First-principles data

the gas-phase reaction [Bi(OSiMe3)3]2 → 2 Bi(OSiMe3)3; a collision-limit estimate on r2SCAN-D4//PBE0-D3(BJ) (remark: not checked against measurements; at the collision or kT/h limit); log10 k$_∞$ (s⁻¹), upper bound, 300 °C 13.1
gas-phase reaction [LiCl]2 → 2 LiCl; a collision-limit estimate on CCSD(T)//PBE0-D3(BJ) (remark: not checked against measurements); log10 k$_∞$ (s⁻¹), upper bound, 200 °C -6.7; log10 k$_∞$ (s⁻¹), upper bound, 300 °C -2.7; log10 k$_∞$ (s⁻¹), upper bound, 400 °C 0.1
gas-phase reaction LaBr2 → LaBr + Br; a collision-limit estimate on PBE0-D3(BJ) (remark: not checked against measurements; a ground state's spin is unsure); log10 k$_∞$ (s⁻¹), upper bound, 200 °C -33.9; log10 k$_∞$ (s⁻¹), upper bound, 300 °C -25.3; log10 k$_∞$ (s⁻¹), upper bound, 400 °C -19.3
gas-phase reaction AlH3(NEtMe2) → AlH3 + NEtMe2; a collision-limit estimate on r2SCAN-D4//PBE0-D3(BJ) (remark: not checked against measurements); log10 k$_∞$ (s⁻¹), upper bound, 200 °C 2.9; log10 k$_∞$ (s⁻¹), upper bound, 300 °C 5.5; log10 k$_∞$ (s⁻¹), upper bound, 400 °C 7.3
gas-phase reaction SiFCl3 → SiFCl2 + Cl; a collision-limit estimate on r2SCAN-D4//PBE0-D3(BJ) (remark: not checked against measurements); log10 k$_∞$ (s⁻¹), upper bound, 200 °C -32.6; log10 k$_∞$ (s⁻¹), upper bound, 300 °C -23.8; log10 k$_∞$ (s⁻¹), upper bound, 400 °C -17.7
gas-phase reaction Hf(OMe)4(OMe2) → Hf(OMe)4 + Me2O; a collision-limit estimate on CCSD(T)//PBE0-D3(BJ) (remark: not checked against measurements); log10 k$_∞$ (s⁻¹), upper bound, 200 °C 11.9; log10 k$_∞$ (s⁻¹), upper bound, 300 °C 12.8
gas-phase reaction [Mg(Me-amd)2]2 → 2 Mg(Me-amd)2, Me-amd: N,N'-dimethylacetamidinato; a collision-limit estimate on ωB97M-V//PBE0-D3(BJ) (remark: not checked against measurements); log10 k$_∞$ (s⁻¹), upper bound, 200 °C 5.8; log10 k$_∞$ (s⁻¹), upper bound, 300 °C 8.4; log10 k$_∞$ (s⁻¹), upper bound, 400 °C 10.2
the gas-phase reaction Cu(hfac)(SMe2) → Cu(hfac) + Me2S, hfac: hexafluoroacetylacetonato; a collision-limit estimate on ωB97M(2)//PBE0-D3(BJ) (remark: not checked against measurements); log10 k$_∞$ (s⁻¹), upper bound, 200 °C 0.6; log10 k$_∞$ (s⁻¹), upper bound, 300 °C 3.7; log10 k$_∞$ (s⁻¹), upper bound, 400 °C 5.8
the gas-phase reaction VCl3I → VCl3 + I; a collision-limit estimate on ωB97M-V//PBE0-D3(BJ) (remark: not checked against measurements; unsure, as CCSD(T) disagrees); log10 k$_∞$ (s⁻¹), upper bound, 200 °C 2.9; log10 k$_∞$ (s⁻¹), upper bound, 300 °C 5.3; log10 k$_∞$ (s⁻¹), upper bound, 400 °C 6.9
gas-phase reaction GeMe3I → GeMe3 + I; a collision-limit estimate on CCSD(T)//PBE0-D3(BJ) (remark: not checked against measurements); log10 k$_∞$ (s⁻¹), upper bound, 200 °C -17.4; log10 k$_∞$ (s⁻¹), upper bound, 300 °C -11.5; log10 k$_∞$ (s⁻¹), upper bound, 400 °C -7.3
the gas-phase reaction TiCl3(Me-amd) → TiCl3 + Me-amd, Me-amd: N,N'-dimethylacetamidinato; a collision-limit estimate on ωB97M(2)//PBE0-D3(BJ) (remark: not checked against measurements); log10 k$_∞$ (s⁻¹), upper bound, 200 °C -20.4; log10 k$_∞$ (s⁻¹), upper bound, 300 °C -13.5; log10 k$_∞$ (s⁻¹), upper bound, 400 °C -8.7
gas-phase reaction TeH(iPr) → TeH + iPr; a collision-limit estimate on PBE0-D3(BJ) (remark: not checked against measurements; spin-orbit coupling is treated only roughly); log10 k$_∞$ (s⁻¹), upper bound, 200 °C -3.8; log10 k$_∞$ (s⁻¹), upper bound, 300 °C -0.1; log10 k$_∞$ (s⁻¹), upper bound, 400 °C 2.5